DFT results

| crystal | system | theory | remark | percentage of sites whose stable charge state is 0 [%] | percentage of sites whose stable charge state is +2 [%] |
|---|---|---|---|---|---|
| V_O defect in amorphous InGaZnO4 with a low density of 5.24 g/cm³ | over 29 sampled electron-trap-capable sites, E_C − E_F = 0 eV | HSE06 (relaxed in HSE06) | a learned potential made the glass; not checked against measurements | 72 | 28 |